{"formula": "bare tungsten(110)", "case": "reaction [CH2O]* + Hf(MeCp)2Me(OMe) → Me* + [CH2O]Hf(MeCp)2(OMe)* (Hf(MeCp)2Me(OMe) = methoxo(methyl)bis(methylcyclopentadienyl)hafnium) at a full inhibitor layer of trimethoxy(propyl)silane (bound by Si(nPr)(OMe)3 → SiC5H13O2* + CH2O* + ½ H2; 2.0 per nm²), surface cell area 1.48 nm²", "xc": "r²SCAN+rVV10", "remark": "not checked against measurements; from a constrained structure, not a true saddle", "apparent barrier (transition state vs. separated reactants) [eV]": 0.76, "activation energy from the adsorbed state [eV]": 1.88}
{"formula": "bare molybdenum(110)", "case": "reaction MoCp2H2 → C10H11Mo* + H* (by C-H scission; MoCp2H2 = bis(cyclopentadienyl)dihydridomolybdenum) at a full inhibitor layer of acetylacetone (enol) (bound by Hacac → C5H7O2* + ½ H2; 3.3 per nm²), less one molecule per cell,, surface cell area 1.54 nm²", "xc": "r²SCAN+rVV10", "remark": "not checked against measurements; the top may be a constrained point on the way into the layer", "apparent barrier (transition state vs. separated reactants) [eV]": 1.07, "activation energy from the adsorbed state [eV]": 1.90, "shift of the transition-state energy by the inhibitor, inhibited less uninhibited surface, each at its best site [eV]": 4.17}
{"formula": "bare ruthenium(0001)", "case": "reaction Ru(C6H6)(chd) → Ru(chd)* + C6H6* (Ru(C6H6)(chd) = (benzene)(1,3-cyclohexadiene)ruthenium), surface cell area 1.01 nm²", "xc": "rev-vdW-DF2//r²SCAN+rVV10", "remark": "r2SCAN+rVV10 missed its lab check on barriers; a higher saddle may lie on the way; crowded by its periodic images; the saddle covers only part of the step", "apparent barrier (transition state vs. separated reactants) [eV]": -2.56}
{"formula": "borosilicate glass with four B to 15 Si (modelled as Si30B8O72)", "case": "reaction B-O + HF → B-F + H-O of one molecule with one B-O bond, at one 1.37 Å bond picked for a low transition state, with the attacked B bonded to 3 O, and the leaving O to 1 B and 1 Si at an angle of 125° to the bond", "xc": "rev-vdW-DF2 on r²SCAN+rVV10 geometries", "remark": "barely checked against measurements; the glass is a bond-switching model; probably about 0.2 eV too low, to judge by coupled cluster on molecules; the attacked bond doesn't fully break", "E(TS) − E(free molecule) − E(empty glass) [eV]": 0.42, "barrier height from the molecule's lowest-energy configuration adjacent to the bond [eV]": 0.84}
{"formula": "native oxide of molybdenum, modeled as amorphous MoO₃ with 4.1 OH per nm²", "case": "reaction O-H* + HfCl4 → O-HfCl3* + HCl at a full inhibitor layer of aniline (bound by aniline + OH* → C6H6N* + H2O; 2.7 per nm²), less one molecule per cell,, surface cell area 1.46 nm²", "xc": "optB88-vdW//r²SCAN+rVV10", "remark": "not checked against measurements; from a constrained structure, not a true saddle; one patch of a glass that a learned potential made", "apparent barrier (transition state vs. separated reactants) [eV]": -0.89, "activation energy from the adsorbed state [eV]": 0.52, "shift of the transition-state energy by the inhibitor, inhibited less uninhibited surface, each at its best site [eV]": -0.23}
{"formula": "bare amorphous Al2O3", "case": "reaction Hf(NMe2)4 → Hf(NMe2)3* + NMe2* (Hf(NMe2)4 = tetrakis(dimethylamido)hafnium) at a full inhibitor layer of (dimethylamino)trimethylsilane (bound by SiMe3(NMe2) → SiC4H12N* + CH3*; 0.9 per nm²), 1.11 nm² cell", "xc": "optB88-vdW//r²SCAN+rVV10", "remark": "not checked against measurements; an unconfirmed saddle; one patch of a glass that a learned potential made", "apparent barrier (transition state vs. separated reactants) [eV]": 0.14, "activation energy from the adsorbed state [eV]": 1.55}
{"formula": "amorphous Si₃N₄ with 4.3 NH₂ and 4.3 NH per 100 Å² of surface", "case": "reaction N-H* + SiHCl3 → N-SiCl3* + H2, surface cell area 1.16 nm²", "xc": "HSE06-D3(BJ)//r²SCAN+rVV10", "remark": "r2SCAN+rVV10 missed its lab check on barriers; its edge-sharing tetrahedra may be unusually reactive; one patch of a glass that a learned potential made; other bonds change too; the slab has a lower form", "apparent barrier (transition state vs. separated reactants) [eV]": -0.15}
{"formula": "methylated amorphous SiO₂ with 2.8 Si-CH₃/nm² and 1.4 OH/nm² (model of SiOCH)", "case": "reaction [C2H3O2]* + Hf(NMe2)4 → NMe2* + [C2H3O2]Hf(NMe2)3 (Hf(NMe2)4 = tetrakis(dimethylamido)hafnium) at a full inhibitor layer of acetic acid (bound by AcOH + OH* → C2H3O2* + H2O; 0.7 per nm²), surface cell area 1.45 nm²", "xc": "optB88-vdW//r²SCAN+rVV10", "remark": "not checked against measurements; a higher saddle may lie on the way; an unconfirmed saddle; one patch of a glass that a learned potential made; the slab may have a lower form", "apparent barrier (transition state vs. separated reactants) [eV]": 0.09, "activation energy from the adsorbed state [eV]": 1.18}
{"formula": "bare Cu(111)", "case": "reaction [C4H9O3P]H* + HfCp(NMe2)3 → [C4H9O3P]Hf(C5H5)(NMe2)2* + HNMe2 (HfCp(NMe2)3 = (cyclopentadienyl)tris(dimethylamido)hafnium) at a full inhibitor layer of butylphosphonic acid (bound by BuPO3H2 → PC4H10O3* + ½ H2; 5.4 per nm²), less one molecule per cell,, 1.48 nm² cell", "xc": "rev-vdW-DF2//r²SCAN+rVV10", "remark": "not checked against measurements; from a constrained structure, not a true saddle; the reference layer relaxed to a lower form", "apparent barrier (transition state vs. separated reactants) [eV]": 1.65, "activation energy from the adsorbed state [eV]": 2.13}
{"formula": "a-Ta₂O₅ with an OH site density of 4.7 sites/nm²", "case": "reaction O-[C3H9Si]* + HfCl4 → O-HfCl3* + [C3H9Si]Cl at a full inhibitor layer of (dimethylamino)trimethylsilane (bound by SiMe3(NMe2) + H* → SiC3H9* + C2H7N; 3.9 per nm²), surface cell area 1.27 nm²", "xc": "HSE06-D3(BJ)//r²SCAN+rVV10", "remark": "not checked against measurements; a higher saddle may lie on the way; one patch of a glass that a learned potential made; the slab has a lower form", "apparent barrier (transition state vs. separated reactants) [eV]": 1.92, "activation energy from the adsorbed state [eV]": 2.49}
{"formula": "bare TiN(100) surface", "case": "reaction Mo(NtBu)2(NMe2)2 → Mo(NtBu)2(NMe2)* + NMe2* (Mo(NtBu)2(NMe2)2 = bis(tert-butylimido)bis(dimethylamido)molybdenum) at a full inhibitor layer of acetic acid (bound by AcOH → C2H3O2* + ½ H2; 5.6 per nm²), surface cell area 1.78 nm²", "xc": "r²SCAN+rVV10", "remark": "not checked against measurements; a higher saddle may lie on the way; a surface atom is drawn up, over an unknown barrier; from a constrained structure, not a true saddle; the inhibitors move aside, over an unknown barrier", "apparent barrier (transition state vs. separated reactants) [eV]": 2.94, "shift of the transition-state energy by the inhibitor, inhibited less uninhibited surface, each at its best site [eV]": 5.96}
{"formula": "a-HfO₂ with an OH site density of 6.7 sites/nm²", "case": "reaction O-H* + HfCl4 → O-HfCl3* + HCl at a full inhibitor layer of iodoethane (bound by EtI → C2H5* + I*; 1.7 per nm²), less one molecule per cell,, surface cell area 1.19 nm²", "xc": "optB88-vdW//r²SCAN+rVV10", "remark": "not checked against measurements; one patch of a glass that a learned potential made", "apparent barrier (transition state vs. separated reactants) [eV]": -0.89, "activation energy from the adsorbed state [eV]": 1.44, "shift of the transition-state energy by the inhibitor, inhibited less uninhibited surface, each at its best site [eV]": 0.60, "reaction energy to the adsorbed products, relative to the separated reactants [eV]": -1.55, "overall reaction energy, separated reactants to separated products [eV]": -0.92}
{"formula": "amorphous WO₃ with 4.1 OH/nm² (model of the native oxide on W)", "case": "reaction O-H* + MoCl5 → O-MoCl4* + HCl at a full inhibitor layer of butylphosphonic acid (bound by BuPO3H2 + OH* → PC4H10O3* + H2O; 1.4 per nm²), surface cell area 1.46 nm²", "xc": "r²SCAN+rVV10", "remark": "not checked against measurements; from a constrained structure, not a true saddle; one patch of a glass that a learned potential made; the products lie above the transition state", "apparent barrier (transition state vs. separated reactants) [eV]": 0.12, "shift of the transition-state energy by the inhibitor, inhibited less uninhibited surface, each at its best site [eV]": 0.32}
{"formula": "hydrogenated amorphous silicon carbonitride (SiCN:H) with 39% H (modelled as Si36N22C28H54)", "case": "reaction Si-N + HF → Si-F + H-N of one molecule with one Si-N bond, at one 1.77 Å bond picked as typical, with the attacked Si bonded to 1 N and 3 C, and the leaving N to 3 Si at angles of 113° and 119° to the bond", "xc": "PBE0-D3(BJ) on r²SCAN+rVV10 geometries", "remark": "barely checked against measurements; the glass is a bond-switching model; probably about 0.2 eV too low, to judge by coupled cluster on molecules; the highest of 2 saddles", "E(TS) − E(free molecule) − E(empty glass) [eV]": 1.00, "barrier height from the molecule's lowest-energy configuration adjacent to the bond [eV]": 1.51}